Calculated properties

La₃PdGa₃Ge₂ in P-62m by AM05 -> density of states within about 0.4 eV of the Fermi level 0.446 states/eV per atom
La2Pt3NiIn2 in P3m1, (11-20) surface, 11.4 Å film by HSE06 (remark: doubtful: it includes the strain energy of another functional's geometry) -> surface energy 1.1 J/m2
BeAg₂SnTe₄ in I-42m, Hg incorporated on the Ag sublattice (Hg_Ag), 1 in 8 by HSE06 (remark: doubtful: the average over energy may be far from the value at the Fermi level itself, and can even change the other way) -> density of states within about 0.4 eV of the Fermi level 0.150 states/eV per atom
W3Mo2Si10 in I4/mmm, Sb substituting for Si (site 2 of 5), 10% Sb by TPSS -> density of states within about 0.4 eV of the Fermi level 0.220 states/eV per atom
titanium monoselenide(11-20) in P-6m2, 11.8 Å film by SevenNet-l3i5 (machine-learned potential) -> surface energy 0.9 J/m2
rh-indium(III) oxide(11-20), 11.0 Å film by PBEsol -> electron affinity 6.1 eV; vs measured: In2O3 (Ia-3): electron affinity 4.5 eV
LaCoC2 in Cc by r2SCAN+rVV10 -> formation energy -0.4 eV/atom
ZrTa3Al2C2 in P3m1, neutral Ta-on-Al antisite (next to 6 Al and 6 Ta), 32-atom cell by r2SCAN -> mean outward shift of the defect site's first shell of neighbours 0.022 Å, largest shift of a host atom 0.066 Å
Ba₃Sr₂Ca in Cmmm by PET-OMAD-S (machine-learned potential) -> lowest optical phonon at the zone centre (negative if imaginary) 29.44 cm⁻¹
SrCo₂Ga₂, (100) film, about 10 Å thick by LDA -> net magnetic moment 0.1 μB/atom
Rb₂PdH₄(100) in P4₂/mnm, 14.5 Å film by PBEsol -> electron affinity 1.6 eV
La₃Cu₄P₄O₂(101) in I4/mmm, 11.8 Å film by HSE06 -> density of states within about 0.2 eV of the Fermi level 0.222 states/eV per atom
Ag₂Hg₇P₈Br₆ in C2/m by r2SCAN -> lattice constant a 12.94 Å, lattice constant b 11.01 Å, lattice constant c 8.174 Å
BaGa2Ge2 in P-3m1, (10-11) surface, 13.4 Å film by SevenNet-l3i5 (machine-learned potential) -> surface energy 0.3 J/m2
Co₆Ga₅Ge in Cmmm, neutral Ga monovacancy (V_Ga) (site 1 of 3), 36-atom cell, from the pure elements by SevenNet-l3i5 (machine-learned potential) -> formation energy 1.9 eV
Ge₂Sb₂Se₅ in P-3m1 by r2SCAN+rVV10 -> volume 25 Å³/atom